Relaxed structures from a DFT study of these cases:
- an O vacancy with added 2 F near the interface of HfSiO4 on Si(001)
- an O vacancy near the interface of HfSiO4 on Si(001)

They can include metastable forms and reference structures, such as a clean host or a free molecule. Learned potentials proposed many of the starting structures, and made any amorphous part.

A periodic cell (F2H4Hf19O87Si123), relaxed in r2SCAN:
235
Lattice="10.8885 0 0 0 10.8885 0 -1.2979 0.0441 32.6726" pbc="T T T"
O 9.264 1.426 0.133
O 1.23 3.932 0.055
O 3.615 6.815 0.074
Si 0.271 5.214 0.447
Si 4.846 5.768 0.426
Si 5.642 10.237 0.421
Si 8.122 2.497 0.626
Si 7.453 8.643 0.605
Si 10.367 0.344 0.686
Si 2.304 2.876 0.736
Si 2.564 7.922 0.711
Si 9.352 4.172 1.727
Si 6.501 1.226 1.753
Si 6.478 6.864 1.78
Si 3.863 9.522 1.839
Si 3.87 4.141 1.892
Si 9.209 9.559 1.871
Si 1.066 1.406 2.036
Si 1.126 6.718 2.05
Si 5.217 2.675 3.141
Si 7.916 5.482 3.082
Si 10.582 8.164 3.213
Si 2.494 10.878 3.221
Si 7.878 0.015 3.269
Si 10.606 2.837 3.284
Si 5.15 8.143 3.266
Si 2.531 5.419 3.373
Si 6.592 4.074 4.49
Si 3.836 1.374 4.571
Si 9.252 1.41 4.592
Si 9.222 6.806 4.562
Si 1.11 9.512 4.561
Si 6.527 9.52 4.612
Si 1.111 4.09 4.678
Si 3.853 6.815 4.685
Si 10.643 0.019 5.91
Si 7.909 2.755 5.946
Si 5.248 5.416 5.934
Si 5.177 0.011 5.955
Si 2.475 2.698 5.977
Si 10.61 5.475 5.958
Si 2.456 8.183 5.978
Si 7.893 8.156 5.959
Si 1.107 1.34 7.331
Si 6.553 1.377 7.298
Si 3.857 4.08 7.295
Si 9.274 4.095 7.328
Si 1.094 6.819 7.318
Si 6.564 6.783 7.341
Si 3.823 9.543 7.338
Si 9.284 9.537 7.276
Si 2.486 5.45 8.643
Si 7.919 10.888 8.64
Si -0.251 2.72 8.683
Si 5.207 2.733 8.664
Si 7.928 5.439 8.713
Si -0.256 8.185 8.659
Si 5.19 8.16 8.688
Si 2.466 10.887 8.71
Si 9.255 1.346 10.031
Si 3.862 1.38 10.026
Si 1.143 4.092 10.018
Si 9.295 6.828 10.038
Si 6.581 9.527 10.033
Si 6.551 4.073 10.063
Si 3.822 6.796 10.051
Si 1.102 9.503 10.052
Si 5.22 0.016 11.379
Si 7.887 2.682 11.418
Si 2.53 2.756 11.38
Si -0.211 5.469 11.367
Si 5.202 5.454 11.42
Si 2.462 8.148 11.428
Si 7.934 8.164 11.417
Si -0.278 10.859 11.38
Si 1.149 1.341 12.626
Si 9.285 4.101 12.66
Si 3.867 9.54 12.72
Si 6.526 1.331 12.841
Si 3.875 4.098 12.816
Si 1.108 6.79 12.822
Si 6.569 6.81 12.789
Si 9.279 9.512 12.81
Si -0.203 2.715 13.903
Si 2.474 10.897 14.023
Si 7.945 5.392 14.09
Si 5.22 8.234 14.132
Si 5.19 2.724 14.234
Si 2.524 5.467 14.186
Si -0.262 8.145 14.199
Si 7.887 10.828 14.196
Si 9.354 1.404 15.277
Si 1.137 3.97 15.36
Si 1.195 9.543 15.449
Si 3.714 1.354 15.507
Si 9.196 6.795 15.54
Si 3.918 6.857 15.536
Si 6.637 4.053 15.565
Si 6.565 9.477 15.687
Si -0.099 0.185 16.628
Si -0.44 5.128 16.562
Si 5.671 5.852 16.717
Si 8.344 2.883 16.769
Si 2.812 8.496 16.839
Si 4.944 10.786 16.841
Si 2.063 2.421 16.89
Si 7.361 7.533 16.903
O 9.401 4.08 17.228
O 0.924 1.282 17.383
F -0.235 7.934 17.477
O 3.9 9.635 17.545
H 9.989 10.389 17.66
F 0.513 5.6 17.869
O 5.352 0.839 18.124
O 8.154 1.994 18.089
H 5.278 5.504 18.106
O 2.257 8.066 18.311
O 2.387 3.005 18.362
O 7.582 7.593 18.523
Hf 0.483 7.36 19.227
O 3.109 0.668 19.607
Si 4.736 1.039 19.605
O -0.383 0.532 19.86
O 9.771 5.972 19.914
O 9.822 8.636 19.901
Hf 3.193 9.425 19.881
Hf 8.771 1.781 19.97
Hf 1.469 2.13 19.96
O -0.142 3.329 20.104
O 5.029 2.499 20.208
O 1.199 9.302 20.154
O 7.436 0.456 20.337
O 4.204 5.099 20.252
O 1.822 6.403 20.329
O 4.131 7.778 20.307
O 8.297 3.719 20.388
Hf 8.185 7.346 20.388
Si -0.277 9.928 20.529
O 5.142 10.574 20.483
Si 9.692 4.474 20.65
Si 3.373 6.397 20.797
Si 4.171 3.663 20.995
O 2.638 3.193 21.094
O 7.526 9.04 21.295
Si 6.552 10.407 21.469
O 6.991 6.262 21.658
O 1.342 1.005 21.884
O 3.063 9.783 22.025
O 9.283 1.707 22.113
O -0.586 9.954 22.106
O 9.916 4.818 22.227
O 3.465 6.502 22.394
O 9.22 7.417 22.37
O 4.856 3.908 22.479
O 5.657 9.288 22.626
Si 2.618 0.331 22.7
O 6.868 0.593 22.69
O 3.812 1.362 22.895
Si 7.974 1.701 23.134
Si 9.602 6.076 23.21
Hf 7.264 8.047 23.207
Hf -0.207 0.467 23.342
Hf 6.499 5.072 23.314
Hf 4.038 8.187 23.277
O 7.282 3.141 23.357
O 5.659 6.984 23.875
O 8.197 5.907 24.049
O 2 8.03 24.01
O 1.822 0.062 24.104
Hf 4.539 2.703 24.174
O -0.016 6.199 24.181
O 8.866 1.04 24.366
O 7.786 9.167 24.678
Si 1.282 6.843 24.875
O 5.649 1.342 25.009
O -0.266 10.07 24.96
O 3.928 9.19 25.135
O 5.583 4.402 25.161
O 2.389 5.699 25.217
O 2.975 3.145 25.3
Hf 1.709 9.451 25.717
Hf 8.826 10.348 25.797
Si 2.494 4.412 26.194
O 0.909 7.707 26.195
Si 5.876 1.111 26.569
Si 4.502 9.259 26.655
O 7.413 0.701 26.921
O 1.04 4.279 26.927
O 9.807 1.189 26.957
O 5.627 8.157 27.037
O 5.037 10.723 27.036
Hf 5.685 4.426 27.198
O 1.175 10.627 27.231
O 5.58 2.499 27.307
O 3.56 4.621 27.433
O 8.962 9.199 27.404
O 3.138 9.106 27.502
O 7.605 4.711 27.723
Si 0.182 0.781 27.824
O 1.114 2.019 28.39
O 5.174 6.143 28.63
Si 5.782 7.652 28.597
Hf 8.381 1.103 28.681
Hf 0.581 4.095 28.774
O 9.55 3.212 28.885
Si 8.454 8.9 28.9
O 3.534 0.85 29.035
Si 8.627 4.605 28.974
O -0.942 5.617 29.044
O 7.367 7.684 28.974
O -0.613 0.314 29.193
O 7.816 10.27 29.471
Si 2.306 1.697 29.558
O 5.232 3.809 29.551
O 1.603 5.716 29.634
O 4.89 8.57 29.562
Hf 3.334 9.782 29.642
Hf 3.666 5.047 29.689
O 7.155 2.082 29.789
O -1.105 8.512 29.816
O 2.398 3.308 29.882
O 1.605 8.768 29.906
O 7.705 4.566 30.319
Si 6.534 3.412 30.431
Hf 0.162 7.014 30.381
O 1.582 0.656 30.583
Hf 0.192 10.094 30.726
O 3.853 10.257 31.546
O 3.981 5.386 31.576
O -0.946 6.087 31.715
H 6.586 8.28 31.912
O 6.12 3.2 31.971
O 0.413 8.414 32.047
O -1.026 10.782 32.047
H 1.708 2.213 32.318

A periodic cell (F2H4Hf19O87Si123), relaxed in r2SCAN:
235
Lattice="10.8885 0 0 0 10.8885 0 -1.2979 0.0441 32.6726" pbc="T T T"
O 9.251 1.43 0.139
O 1.207 3.939 0.063
O 3.599 6.817 0.073
Si 0.254 5.228 0.448
Si 4.832 5.773 0.429
Si 5.631 10.245 0.431
Si 8.108 2.501 0.626
Si 7.437 8.651 0.616
Si 10.357 0.347 0.681
Si 2.283 2.887 0.744
Si 2.555 7.928 0.717
Si 9.33 4.185 1.725
Si 6.482 1.24 1.756
Si 6.455 6.876 1.788
Si 3.846 9.534 1.845
Si 3.848 4.154 1.898
Si 9.192 9.571 1.875
Si 1.044 1.415 2.04
Si 1.106 6.73 2.053
Si 5.193 2.687 3.144
Si 7.891 5.492 3.084
Si 10.559 8.175 3.216
Si 2.469 10.888 3.224
Si 7.856 0.027 3.271
Si 10.58 2.849 3.284
Si 5.126 8.155 3.274
Si 2.507 5.432 3.379
Si 6.562 4.09 4.492
Si 3.807 1.389 4.572
Si 9.222 1.429 4.595
Si 9.192 6.821 4.562
Si 1.08 9.529 4.563
Si 6.5 9.537 4.615
Si 1.079 4.106 4.68
Si 3.821 6.832 4.691
Si 10.61 0.036 5.911
Si 7.875 2.772 5.95
Si 5.215 5.432 5.936
Si 5.144 0.028 5.957
Si 2.442 2.714 5.977
Si 10.575 5.493 5.959
Si 2.421 8.201 5.982
Si 7.861 8.172 5.961
Si 1.069 1.361 7.331
Si 6.514 1.398 7.299
Si 3.819 4.099 7.295
Si 9.235 4.118 7.331
Si 1.051 6.843 7.321
Si 6.526 6.804 7.342
Si 3.784 9.565 7.34
Si 9.247 9.559 7.277
Si 7.878 0.021 8.639
Si 2.442 5.471 8.639
Si 2.424 0.022 8.713
Si -0.291 2.742 8.68
Si 5.165 2.753 8.667
Si 7.885 5.461 8.717
Si -0.299 8.21 8.666
Si 5.147 8.181 8.686
Si 3.814 1.406 10.03
Si 9.208 1.376 10.026
Si 1.099 4.117 10.015
Si 3.77 6.82 10.045
Si 9.244 6.857 10.043
Si 6.533 9.552 10.029
Si 6.502 4.098 10.066
Si 1.054 9.535 10.059
Si 5.173 0.039 11.377
Si 7.84 2.706 11.419
Si 2.483 2.787 11.383
Si -0.26 5.492 11.363
Si 5.14 5.477 11.415
Si 2.413 8.172 11.426
Si 7.874 8.192 11.42
Si -0.328 10.901 11.382
Si 1.094 1.389 12.634
Si 9.239 4.126 12.66
Si 3.821 9.561 12.716
Si 6.473 1.358 12.838
Si 3.819 4.129 12.827
Si 1.059 6.808 12.816
Si 6.492 6.838 12.783
Si 9.213 9.56 12.8
Si -0.25 2.765 13.932
Si 2.43 0.045 14
Si 7.864 5.408 14.065
Si 5.147 8.248 14.149
Si 5.143 2.75 14.235
Si 2.466 5.498 14.203
Si -0.325 8.18 14.156
Si 7.822 10.864 14.206
Si 9.29 1.447 15.284
Si 1.066 4.043 15.412
Si 1.134 9.569 15.392
Si 3.657 1.385 15.496
Si 9.084 6.863 15.467
Si 6.588 4.081 15.575
Si 3.83 6.893 15.575
Si 6.493 9.499 15.69
Si -0.548 5.255 16.537
Si -0.158 0.189 16.589
Si 5.608 5.882 16.712
Si 8.321 2.943 16.796
Si 4.864 10.79 16.828
Si 2 2.433 16.878
Si 7.294 7.562 16.915
Si 2.669 8.531 16.862
O 9.341 4.185 17.242
O 0.879 1.273 17.317
O 3.79 9.662 17.528
H 9.959 10.338 17.616
F 0.275 6.053 17.762
O 5.35 0.817 18.102
O 8.189 2.03 18.104
H 5.244 5.495 18.093
O 1.957 8.227 18.288
O 2.358 2.979 18.352
O 7.608 7.565 18.517
O 3.163 0.676 19.626
Si 4.8 1.01 19.609
Hf 0.681 7.136 19.678
O -0.314 0.48 19.829
O 2.299 6.063 19.793
O 9.907 8.589 19.789
O 4.288 7.794 19.878
Hf 3.218 9.441 19.869
Hf 8.838 1.716 19.967
Hf 1.557 2.169 20.03
O 9.795 5.882 19.965
O 5.156 2.436 20.244
O -0.089 3.309 20.189
O 4.634 5.051 20.242
O 7.502 0.396 20.311
O 1.289 9.271 20.329
O 8.322 3.634 20.434
Hf 8.249 7.328 20.383
Si 3.719 6.38 20.492
Si -0.228 9.868 20.494
O 5.2 10.544 20.467
Si 9.693 4.407 20.733
O 2.791 3.264 21.049
Si 4.353 3.652 21
O 7.567 9.003 21.286
Si 6.604 10.374 21.454
F 0.731 7.03 21.591
O 7.053 6.226 21.662
O 1.407 1.004 21.893
O 3.169 9.779 22.027
O 9.334 1.672 22.106
O 3.603 6.696 22.064
O -0.609 9.936 22.062
O 9.89 4.778 22.304
O 9.212 7.421 22.392
O 4.929 3.89 22.524
O 5.702 9.261 22.615
Si 2.679 0.309 22.706
O 6.91 0.579 22.662
O 3.848 1.365 22.912
Si 8.026 1.671 23.127
Si 9.642 6.093 23.233
Hf 7.296 8.014 23.212
Hf -0.172 0.405 23.319
Hf 6.577 5.043 23.334
Hf 4.088 8.171 23.278
O 7.354 3.113 23.382
O 5.669 6.939 23.862
O 2.09 7.968 24.021
O 8.23 5.938 24.084
O 1.859 10.895 24.086
Hf 4.584 2.682 24.208
O -0.003 6.199 24.234
O 8.914 0.992 24.351
O 7.8 9.15 24.683
Si 1.331 6.809 24.883
O -0.229 10.014 24.947
O 5.681 1.297 25.019
O 5.631 4.378 25.178
O 2.425 5.64 25.191
O 3.967 9.215 25.154
O 3.015 3.1 25.335
Hf 1.762 9.426 25.716
Hf 8.867 10.314 25.79
Si 2.526 4.38 26.204
O 0.988 7.676 26.21
Si 5.917 1.088 26.582
Si 4.537 9.258 26.674
O 7.458 0.683 26.916
O -1.044 1.176 26.945
O 1.069 4.268 26.935
O 5.654 8.145 27.051
O 5.082 10.712 27.087
Hf 5.715 4.412 27.212
O 1.224 10.634 27.202
O 5.622 2.483 27.308
O 3.588 4.612 27.442
O 8.994 9.169 27.401
O 3.173 9.094 27.521
O 7.633 4.704 27.736
Si 0.222 0.771 27.809
O 1.14 2.011 28.396
O 5.198 6.134 28.646
Si 5.808 7.643 28.611
Hf 8.42 1.095 28.672
Hf 0.607 4.089 28.781
O 9.577 3.201 28.891
Si 8.482 8.888 28.898
Si 8.653 4.593 28.986
O 7.393 7.675 28.987
O 3.544 0.839 29.058
O -0.917 5.606 29.058
O -0.575 0.29 29.173
O 5.254 3.799 29.547
O 7.852 10.265 29.462
Si 2.318 1.692 29.577
O 1.626 5.714 29.639
O 4.918 8.56 29.582
Hf 3.359 9.768 29.646
Hf 3.687 5.042 29.693
O 7.183 2.069 29.782
O -1.08 8.504 29.818
O 2.417 3.305 29.893
O 1.622 8.772 29.918
O 7.729 4.547 30.33
Si 6.555 3.394 30.426
Hf 0.182 7.014 30.389
O 1.581 0.674 30.612
Hf 0.205 10.1 30.734
O 3.983 5.386 31.587
O 3.853 10.254 31.554
O -0.946 6.101 31.719
H 6.565 8.286 31.922
O 6.117 3.188 31.961
O -1.036 10.79 32.041
O 0.41 8.424 32.054
H 1.691 2.224 32.329

A periodic cell (F2H4Hf19O87Si123), relaxed in r2SCAN:
235
Lattice="10.8885 0 0 0 10.8885 0 -1.2979 0.0441 32.6726" pbc="T T T"
O 9.25 1.43 0.139
O 1.206 3.94 0.063
O 3.598 6.817 0.072
Si 0.253 5.229 0.448
Si 4.832 5.774 0.428
Si 5.63 10.246 0.431
Si 8.108 2.502 0.626
Si 7.437 8.652 0.616
Si 10.357 0.347 0.68
Si 2.283 2.888 0.743
Si 2.555 7.928 0.717
Si 9.329 4.186 1.725
Si 6.481 1.24 1.756
Si 6.455 6.876 1.788
Si 3.846 9.534 1.845
Si 3.848 4.154 1.898
Si 9.192 9.572 1.875
Si 1.044 1.416 2.039
Si 1.106 6.731 2.053
Si 5.192 2.687 3.143
Si 7.89 5.492 3.084
Si 10.559 8.175 3.216
Si 2.469 10.888 3.224
Si 7.856 0.028 3.271
Si 10.58 2.849 3.283
Si 5.126 8.155 3.274
Si 2.506 5.433 3.378
Si 6.562 4.09 4.492
Si 3.807 1.389 4.572
Si 9.222 1.429 4.594
Si 9.192 6.821 4.562
Si 1.08 9.529 4.563
Si 6.5 9.537 4.615
Si 1.079 4.106 4.679
Si 3.821 6.833 4.691
Si 10.61 0.036 5.911
Si 7.875 2.772 5.95
Si 5.215 5.432 5.936
Si 5.144 0.028 5.957
Si 2.442 2.714 5.977
Si 10.575 5.493 5.959
Si 2.421 8.201 5.982
Si 7.862 8.172 5.961
Si 1.07 1.36 7.331
Si 6.514 1.398 7.3
Si 3.819 4.099 7.295
Si 9.235 4.118 7.331
Si 1.051 6.842 7.321
Si 6.526 6.803 7.342
Si 3.784 9.565 7.34
Si 9.247 9.558 7.277
Si 7.878 0.02 8.639
Si 2.442 5.47 8.639
Si 2.424 0.021 8.713
Si -0.291 2.742 8.681
Si 5.166 2.752 8.667
Si 7.886 5.461 8.717
Si -0.299 8.21 8.666
Si 5.147 8.181 8.686
Si 3.815 1.405 10.03
Si 9.209 1.375 10.026
Si 1.099 4.116 10.015
Si 3.77 6.82 10.045
Si 9.245 6.856 10.043
Si 6.534 9.551 10.029
Si 6.503 4.097 10.066
Si 1.055 9.534 10.059
Si 5.173 0.038 11.377
Si 7.841 2.706 11.419
Si 2.483 2.787 11.383
Si -0.259 5.491 11.363
Si 5.141 5.476 11.415
Si 2.413 8.171 11.427
Si 7.875 8.191 11.421
Si -0.328 10.9 11.383
Si 1.094 1.388 12.635
Si 9.239 4.126 12.66
Si 3.821 9.56 12.716
Si 6.473 1.357 12.838
Si 3.82 4.128 12.828
Si 1.06 6.807 12.816
Si 6.492 6.837 12.784
Si 9.213 9.56 12.801
Si -0.249 2.764 13.932
Si 2.43 0.043 14
Si 7.863 5.407 14.065
Si 5.147 8.247 14.15
Si 5.143 2.749 14.235
Si 2.467 5.497 14.203
Si -0.326 8.179 14.156
Si 7.822 10.863 14.207
Si 9.29 1.446 15.284
Si 1.067 4.042 15.413
Si 1.133 9.568 15.392
Si 3.657 1.384 15.496
Si 9.084 6.862 15.467
Si 6.588 4.079 15.576
Si 3.831 6.892 15.576
Si 6.493 9.498 15.691
Si -0.548 5.255 16.537
Si -0.159 0.188 16.589
Si 5.608 5.88 16.712
Si 8.322 2.942 16.796
Si 4.864 10.789 16.828
Si 2 2.431 16.879
Si 7.294 7.561 16.915
Si 2.668 8.53 16.863
O 9.342 4.185 17.242
O 0.88 1.27 17.317
O 3.79 9.662 17.529
H 9.958 10.337 17.615
F 0.276 6.054 17.761
O 5.349 0.817 18.102
O 8.19 2.029 18.104
H 5.246 5.493 18.094
O 1.956 8.228 18.289
O 2.357 2.979 18.352
O 7.608 7.564 18.517
O 3.162 0.676 19.626
Si 4.799 1.011 19.609
Hf 0.68 7.135 19.679
O -0.314 0.479 19.83
O 2.299 6.063 19.792
O 9.907 8.588 19.79
O 4.287 7.795 19.876
Hf 3.217 9.442 19.87
Hf 8.838 1.716 19.968
Hf 1.556 2.17 20.031
O 9.793 5.882 19.964
O 5.155 2.437 20.244
O -0.09 3.309 20.188
O 4.634 5.051 20.242
O 7.502 0.395 20.311
O 1.289 9.27 20.331
O 8.321 3.634 20.433
Hf 8.248 7.328 20.383
Si 3.718 6.381 20.491
Si -0.228 9.868 20.495
O 5.2 10.544 20.467
Si 9.691 4.407 20.733
O 2.79 3.265 21.049
Si 4.353 3.653 21
O 7.566 9.003 21.286
Si 6.604 10.374 21.454
F 0.73 7.028 21.591
O 7.053 6.226 21.662
O 1.407 1.004 21.893
O 3.169 9.779 22.027
O 9.334 1.672 22.106
O 3.603 6.698 22.064
O -0.61 9.936 22.062
O 9.888 4.778 22.303
O 9.212 7.422 22.392
O 4.929 3.89 22.524
O 5.702 9.261 22.616
Si 2.679 0.309 22.706
O 6.91 0.579 22.662
O 3.848 1.366 22.913
Si 8.025 1.671 23.127
Si 9.642 6.094 23.232
Hf 7.296 8.014 23.213
Hf -0.172 0.406 23.319
Hf 6.577 5.043 23.334
Hf 4.087 8.172 23.279
O 7.352 3.113 23.383
O 5.669 6.938 23.862
O 2.09 7.969 24.021
O 8.231 5.939 24.084
O 1.859 10.896 24.087
Hf 4.586 2.682 24.208
O -0.001 6.198 24.232
O 8.914 0.992 24.351
O 7.799 9.15 24.684
Si 1.331 6.809 24.883
O -0.229 10.014 24.947
O 5.681 1.296 25.02
O 5.631 4.378 25.178
O 2.426 5.642 25.191
O 3.967 9.216 25.154
O 3.017 3.101 25.335
Hf 1.761 9.426 25.716
Hf 8.867 10.315 25.79
Si 2.527 4.381 26.203
O 0.987 7.676 26.209
Si 5.917 1.088 26.582
Si 4.536 9.258 26.674
O 7.458 0.683 26.917
O -1.044 1.177 26.945
O 1.07 4.269 26.933
O 5.654 8.145 27.051
O 5.081 10.712 27.088
Hf 5.715 4.413 27.212
O 1.226 10.636 27.202
O 5.622 2.483 27.308
O 3.588 4.612 27.442
O 8.995 9.171 27.401
O 3.173 9.094 27.521
O 7.634 4.704 27.736
Si 0.223 0.772 27.808
O 1.141 2.012 28.396
O 5.199 6.135 28.646
Si 5.809 7.644 28.611
Hf 8.421 1.096 28.672
Hf 0.607 4.09 28.779
O 9.578 3.201 28.891
Si 8.482 8.889 28.898
Si 8.653 4.594 28.987
O 7.393 7.676 28.987
O 3.543 0.84 29.059
O -0.916 5.607 29.058
O -0.574 0.291 29.173
O 5.254 3.8 29.547
O 7.852 10.265 29.463
Si 2.318 1.693 29.578
O 1.627 5.715 29.638
O 4.919 8.56 29.581
Hf 3.36 9.768 29.645
Hf 3.688 5.043 29.693
O 7.184 2.07 29.782
O -1.079 8.505 29.818
O 2.417 3.306 29.893
O 1.623 8.774 29.918
O 7.73 4.548 30.331
Si 6.555 3.394 30.426
Hf 0.183 7.014 30.389
O 1.58 0.676 30.614
Hf 0.206 10.101 30.734
O 3.983 5.387 31.586
O 3.853 10.255 31.554
O -0.946 6.102 31.718
H 6.566 8.288 31.922
O 6.117 3.188 31.96
O -1.037 10.791 32.04
O 0.41 8.425 32.054
H 1.692 2.228 32.328

A periodic cell (F2H4Hf19O87Si123), relaxed in r2SCAN:
235
Lattice="10.8885 0 0 0 10.8885 0 -1.2979 0.0441 32.6726" pbc="T T T"
O 9.261 1.425 0.135
O 1.226 3.93 0.057
O 3.612 6.814 0.076
Si 0.268 5.213 0.45
Si 4.842 5.767 0.428
Si 5.639 10.236 0.423
Si 8.119 2.496 0.628
Si 7.45 8.642 0.607
Si 10.363 0.342 0.688
Si 2.301 2.875 0.737
Si 2.561 7.92 0.713
Si 9.349 4.171 1.729
Si 6.498 1.225 1.755
Si 6.475 6.863 1.782
Si 3.861 9.521 1.841
Si 3.867 4.139 1.894
Si 9.206 9.558 1.873
Si 1.063 1.404 2.038
Si 1.123 6.716 2.052
Si 5.214 2.675 3.143
Si 7.913 5.481 3.083
Si 10.58 8.163 3.215
Si 2.491 10.877 3.223
Si 7.875 0.014 3.271
Si 10.604 2.836 3.285
Si 5.148 8.142 3.268
Si 2.529 5.418 3.375
Si 6.59 4.073 4.491
Si 3.834 1.373 4.573
Si 9.25 1.409 4.594
Si 9.219 6.805 4.564
Si 1.108 9.511 4.563
Si 6.525 9.519 4.614
Si 1.108 4.089 4.679
Si 3.851 6.814 4.687
Si 10.641 0.018 5.912
Si 7.906 2.754 5.948
Si 5.246 5.415 5.936
Si 5.175 0.011 5.957
Si 2.472 2.698 5.979
Si 10.608 5.475 5.959
Si 2.454 8.182 5.98
Si 7.891 8.156 5.961
Si 1.105 1.339 7.333
Si 6.551 1.376 7.3
Si 3.855 4.079 7.297
Si 9.272 4.094 7.33
Si 1.092 6.818 7.32
Si 6.562 6.782 7.343
Si 3.821 9.542 7.34
Si 9.282 9.536 7.278
Si 2.484 5.449 8.645
Si 7.917 10.887 8.642
Si -0.253 2.719 8.685
Si 5.205 2.732 8.666
Si 7.926 5.438 8.714
Si -0.258 8.185 8.661
Si 5.187 8.16 8.689
Si 2.464 10.887 8.712
Si 9.253 1.345 10.033
Si 3.86 1.379 10.027
Si 1.141 4.091 10.019
Si 9.292 6.828 10.04
Si 6.579 9.526 10.034
Si 6.548 4.072 10.064
Si 3.819 6.795 10.053
Si 1.1 9.503 10.054
Si 5.217 0.015 11.38
Si 7.884 2.681 11.42
Si 2.527 2.755 11.382
Si -0.214 5.468 11.369
Si 5.199 5.454 11.422
Si 2.459 8.147 11.43
Si 7.931 8.163 11.418
Si -0.281 10.858 11.382
Si 1.147 1.34 12.628
Si 9.283 4.1 12.662
Si 3.865 9.539 12.721
Si 6.524 1.329 12.843
Si 3.872 4.096 12.817
Si 1.105 6.789 12.823
Si 6.566 6.809 12.79
Si 9.276 9.511 12.811
Si -0.205 2.713 13.904
Si 2.471 10.896 14.024
Si 7.943 5.391 14.092
Si 5.217 8.232 14.133
Si 5.187 2.722 14.235
Si 2.521 5.465 14.187
Si -0.266 8.143 14.2
Si 7.884 10.826 14.198
Si 9.351 1.403 15.278
Si 1.134 3.968 15.361
Si 1.192 9.542 15.449
Si 3.711 1.353 15.508
Si 9.193 6.794 15.541
Si 3.915 6.856 15.538
Si 6.635 4.051 15.566
Si 6.562 9.476 15.689
Si -0.101 0.183 16.629
Si -0.443 5.126 16.564
Si 5.668 5.85 16.718
Si 8.341 2.882 16.771
Si 2.808 8.496 16.839
Si 4.941 10.785 16.842
Si 2.06 2.42 16.892
Si 7.357 7.53 16.905
O 9.398 4.079 17.23
O 0.922 1.279 17.384
F -0.24 7.931 17.478
O 3.897 9.634 17.545
H 9.987 10.386 17.661
F 0.51 5.598 17.87
O 5.349 0.838 18.126
O 8.151 1.992 18.091
H 5.271 5.499 18.106
O 2.251 8.068 18.311
O 2.383 3.003 18.364
O 7.579 7.59 18.525
Hf 0.48 7.359 19.228
O 3.107 0.667 19.608
Si 4.733 1.037 19.607
O -0.386 0.529 19.862
O 9.769 5.97 19.916
O 9.819 8.634 19.902
Hf 3.189 9.423 19.882
Hf 8.768 1.779 19.972
Hf 1.467 2.129 19.963
O -0.145 3.327 20.106
O 5.026 2.497 20.21
O 1.196 9.299 20.158
O 7.432 0.454 20.339
O 4.204 5.097 20.253
O 1.821 6.401 20.326
O 4.13 7.776 20.301
O 8.294 3.717 20.39
Hf 8.183 7.344 20.39
Si -0.28 9.926 20.531
O 5.139 10.572 20.485
Si 9.69 4.473 20.652
Si 3.373 6.396 20.795
Si 4.169 3.661 20.997
O 2.636 3.192 21.096
O 7.523 9.038 21.297
Si 6.549 10.405 21.471
O 6.988 6.26 21.66
O 1.34 1.003 21.885
O 3.061 9.78 22.026
O 9.28 1.705 22.115
O -0.59 9.952 22.108
O 9.913 4.816 22.23
O 3.464 6.504 22.391
O 9.217 7.415 22.372
O 4.853 3.907 22.481
O 5.654 9.286 22.628
Si 2.615 0.329 22.701
O 6.865 0.59 22.693
O 3.809 1.36 22.897
Si 7.971 1.699 23.136
Si 9.6 6.075 23.212
Hf 7.261 8.045 23.21
Hf -0.21 0.465 23.344
Hf 6.496 5.07 23.317
Hf 4.036 8.186 23.281
O 7.279 3.139 23.359
O 5.656 6.982 23.878
O 1.998 8.028 24.012
O 1.819 0.06 24.105
O 8.195 5.906 24.051
Hf 4.536 2.701 24.177
O -0.019 6.198 24.182
O 8.864 1.038 24.367
O 7.783 9.166 24.68
Si 1.279 6.842 24.877
O 5.645 1.339 25.012
O -0.269 10.069 24.962
O 3.925 9.19 25.138
O 5.58 4.399 25.163
O 2.386 5.697 25.219
O 2.972 3.143 25.302
Hf 1.706 9.45 25.719
Hf 8.823 10.346 25.799
Si 2.491 4.41 26.196
O 0.906 7.706 26.197
Si 5.873 1.109 26.572
Si 4.498 9.258 26.658
O 7.41 0.7 26.923
O 1.037 4.279 26.93
O 9.804 1.188 26.959
O 5.624 8.155 27.04
O 5.034 10.722 27.041
Hf 5.681 4.425 27.2
O 1.174 10.628 27.232
O 5.578 2.497 27.31
O 3.557 4.619 27.435
O 8.959 9.197 27.406
O 3.135 9.104 27.505
O 7.602 4.71 27.726
Si 0.179 0.78 27.826
O 1.111 2.018 28.393
O 5.171 6.141 28.633
Si 5.779 7.65 28.6
Hf 8.379 1.101 28.683
Hf 0.578 4.094 28.777
O 9.547 3.211 28.888
Si 8.451 8.898 28.902
O 3.53 0.848 29.038
Si 8.623 4.603 28.977
O -0.945 5.615 29.047
O 7.363 7.683 28.977
O -0.616 0.312 29.195
O 7.813 10.269 29.473
Si 2.302 1.696 29.561
O 5.229 3.808 29.553
O 1.6 5.714 29.637
O 4.887 8.568 29.565
Hf 3.331 9.781 29.644
Hf 3.663 5.045 29.691
O 7.153 2.081 29.791
O -1.108 8.51 29.818
O 2.395 3.307 29.885
O 1.601 8.767 29.908
O 7.702 4.564 30.322
Si 6.531 3.41 30.433
Hf 0.159 7.013 30.384
O 1.578 0.655 30.587
Hf 0.188 10.093 30.728
O 3.85 10.256 31.548
O 3.978 5.385 31.578
O -0.95 6.086 31.717
H 6.583 8.279 31.913
O 6.117 3.198 31.973
O 0.409 8.413 32.049
O -1.03 10.781 32.049
H 1.705 2.211 32.319
